DFT results

r²SCAN run on Na3In2GaO6 (C2/m, #12) finished: avg. Bader charge (Na) = 0.87 e, avg. Bader charge (In) = 1.88 e, avg. Bader charge (Ga) = 1.93 e, avg. Bader charge (O) = -1.38 e
r²SCAN run on CaAsF5 (P21/c, #14) finished: avg. Bader charge (Ca) = 1.71 e, avg. Bader charge (As) = 2.10 e, avg. Bader charge (F) = -0.76 e
r2SCAN+U run on Sr3MgCoO6 (C2/c, #15) finished: avg. Bader charge (Sr) = 1.58 e, avg. Bader charge (Mg) = 1.74 e, avg. Bader charge (Co) = 1.60 e, avg. Bader charge (O) = -1.35 e
r2SCAN+U run on BaCuPuO5 (C2/c, #15) finished: avg. Bader charge (Ba) = 1.63 e, avg. Bader charge (Cu) = 1.16 e, avg. Bader charge (Pu) = 2.67 e, avg. Bader charge (O) = -1.09 e